crystal  symmetry  method  result
Hg6SSe5  P3m1  PBEsol  C44 11.87 GPa; ν (Hill average) 0.377; polycrystalline longitudinal sound velocity 2.981 km/s; polycrystalline transverse sound velocity 1.326 km/s; Debye temperature derived from elastic moduli 146.3 K
TiTe3  P4/mmm  HSE06  C44 -3.33 GPa; maximum site-projected spin moment 1.810 Bohr magnetons
TlCdRhBr6  P312  PET-MAD-S 1.6 (machine-learned potential)  C44 6.86 GPa; ν (Hill average) 0.338; polycrystalline longitudinal sound velocity 2.303 km/s; polycrystalline transverse sound velocity 1.139 km/s; Debye temperature derived from elastic moduli 118.5 K
ordered Mg0.5Hg0.5O  R-3m  LDA  C44 -13.38 GPa
Sc4CNO2  I4/mmm  MACE-MPA-0 (machine-learned potential)  C44 131.4 GPa; ν (Hill average) 0.209; polycrystalline longitudinal sound velocity 9.210 km/s; polycrystalline transverse sound velocity 5.587 km/s; Debye temperature derived from elastic moduli 812.3 K
ordered Cd0.25Zn0.75Se0.5Te0.5  R3m  PBEsol  C44 18.52 GPa; ν (Hill average) 0.321; polycrystalline longitudinal sound velocity 3.766 km/s; polycrystalline transverse sound velocity 1.934 km/s; Debye temperature derived from elastic moduli 216.2 K
MgSnSeO6  P312  SevenNet-0+D3(BJ) (machine-learned potential)  C44 51.20 GPa; ν (Hill average) 0.288; polycrystalline longitudinal sound velocity 6.345 km/s; polycrystalline transverse sound velocity 3.463 km/s; Debye temperature derived from elastic moduli 513.8 K
ordered Mg0.25Hg0.75Se0.25Te0.75  R3m  SOGGA  C44 10.64 GPa; ν (Hill average) 0.368; polycrystalline longitudinal sound velocity 2.933 km/s; polycrystalline transverse sound velocity 1.341 km/s; Debye temperature derived from elastic moduli 141.1 K
ZnAgCu  I4mm  PBEsol  C44 77.61 GPa; Drude plasma energy ħω_p averaged over directions 8.840 eV; ħω_p,ab 9.032 eV; Drude plasma energy ħω_p along the c axis 8.443 eV; orientationally averaged ρλ figure of merit 7.978 10⁻¹⁶ Ω m²; bulk resistivity × MFP, basal plane 7.514 10⁻¹⁶ Ω m²
BaPtTe  P-6m2  PET-OMat-S (machine-learned potential)  C44 21.75 GPa; ν (Hill average) 0.297; polycrystalline longitudinal sound velocity 3.222 km/s; polycrystalline transverse sound velocity 1.731 km/s; Debye temperature derived from elastic moduli 185.3 K
InGa4AlN6  P3m1  GFN1-xTB (tight binding)  C44 36.90 GPa; ν (Hill average) 0.289; H_V (empirical estimate) 6.994 GPa; polycrystalline longitudinal sound velocity 5.491 km/s; polycrystalline transverse sound velocity 2.990 km/s; Debye temperature derived from elastic moduli 417.2 K
BaPt2B2C  I4/mmm  PET-OMat-S (machine-learned potential)  C44 61.12 GPa; ν (Hill average) 0.354; polycrystalline longitudinal sound velocity 4.590 km/s; polycrystalline transverse sound velocity 2.182 km/s; Debye temperature derived from elastic moduli 300.4 K